First-principles data

Task: estimate the DFT-r2SCAN result for K3OsH7 (space group Fmm2).
Answer: electrons per atom (filled shells, K 3p) 6.0, band centre from the valence band top (filled shells, K 3p) -14.00 eV, electrons per atom (filled shells, Os 5d) 7.3, band centre from the valence band top (filled shells, Os 5d) -1.77 eV, electrons per atom (filled shells, H 1s) 1.3 and band centre from the valence band top (filled shells, H 1s) -3.17 eV